Compound  Space group  System  Functional  Result
Nb4N5  I4/m, #87  -  MS-B86bl  D(E) averaged from about 0.4 eV below to about 0.4 eV above EF 0.233 states/eV per atom
Y8Si3PTe4  R-3m, #166  -  LDA  D(E) averaged from about 0.4 eV below to about 0.4 eV above EF 0.240 states/eV per atom
La2TiZnAs2O2  P-4m2, #115  -  r²SCAN  D(E) averaged from about 0.4 eV below to about 0.4 eV above EF 0.487 states/eV per atom
YCu4P2  P42/mnm  -  OFR2  D(E) averaged from about 0.4 eV below to about 0.4 eV above EF 0.277 states/eV per atom
BaPd6Ge4  P-6m2, #187  Ga replacing Ge (9-fold site), substituted fraction x = 1/12  r²SCAN  D(E) averaged from about 0.4 eV below to about 0.4 eV above EF 0.394 states/eV per atom
W5MoN6  P3m1  -  HSE03  D(E) averaged from about 0.4 eV below to about 0.4 eV above EF 0.584 states/eV per atom
Co4Pd3Ni3  P3m1, #156  Cu replacing Ni (next to 9 Ni and 3 Pd), x_Cu = 11.1%  PBEsol  D(E) averaged from about 0.4 eV below to about 0.4 eV above EF 1.123 states/eV per atom; spin polarisation near the Fermi level -62.32 %; cell spin magnetic moment 29.27 Bohr magnetons; largest on-site spin moment 1.901 Bohr magnetons
Nb2AlC MAX phase  P63/mmc  -  r2SCAN+SOC  D(E) averaged from about 0.4 eV below to about 0.4 eV above EF 0.353 states/eV per atom
TiIr2In  I4/mmm, #139  Hf replacing Ti, x_Hf = 20%  MS-PBEl  D(E) averaged from about 0.4 eV below to about 0.4 eV above EF 0.281 states/eV per atom
V3Al  Pm-3n  -  OFR2  D(E) averaged from about 0.4 eV below to about 0.4 eV above EF 1.376 states/eV per atom; spin polarisation near the Fermi level -5.68 %; largest on-site spin moment 0.330 Bohr magnetons
Ba4AsSe2  Cmcm, #63  Al replacing As, x_Al = 25%  HSE06  D(E) averaged from about 0.4 eV below to about 0.4 eV above EF 0.465 states/eV per atom
WRh2Al  P4/mmm  neutral Rh vacancy, 32-atom cell  OFR2  D(E) averaged from about 0.4 eV below to about 0.4 eV above EF 0.428 states/eV per atom